First-principles data

Task: estimate the r²SCAN result for CuGe3P4 in Pmn21.
Answer: closest Cu–P contact distance 2.25 Å and closest Ge–P contact distance 2.35 Å

Q: What does r2SCAN shifted to the HSE06 gap give for V9Te8 in P1?
A: The calculated absorption onset energy minus bandgap is 0.05 eV, the photon energy at which the direct absorption coefficient reaches 10 μm⁻¹ is 1.56 eV, the α$_{dir}$(589 nm) is 31 per μm and the limiting efficiency of a 0.5-micrometre-thick solar cell based on the direct absorption spectrum is 25.9 %.

Task: estimate the r²SCAN result for tetragonal Sc$_5$Pd$_4$Zn in P4/mmm.
Answer: ρλ figure of merit along the worst transport axis 11.2 ×10⁻¹⁶ Ω m²

Task: estimate the r²SCAN result for NbNiAu in P-6m2.
Answer: CIELAB lightness L* 83, CIELAB a* (+ red, − green) 0.00, CIELAB b* -5 and chroma C* 5

Task: estimate the r2SCAN+rVV10 result for orthorhombic C$_{12}$H$_8$Br$_2$N$_4$Ni in Fdd2.
Answer: main component V$_{zz}$ of the EFG tensor at Ni -5.89 ×10²¹ V/m², EFG asymmetry parameter η at the Ni site 0.01, unsigned quadrupole coupling constant (QCC) of Ni 23.1 MHz, highest NQR transition frequency for Ni 11.5 MHz, main component V$_{zz}$ of the EFG tensor at Br -18.2 ×10²¹ V/m² and EFG asymmetry parameter η at the Br site 0.26

Q: What does r2SCAN+rVV10 give for tetragonal RbBrCl in I4/mmm?
A: The cell volume per atom is 35.3 Å^3/atom.

Q: What does r2SCAN+rVV10 give for BaAgP in I41md?
A: The CBM effective mass is 0.13 m_0.

Task: estimate the HSE result for Ba₂MnInSe₅ in Cmc2₁, no. 36.
Answer: calculated E$_{gap}$ 0.00 eV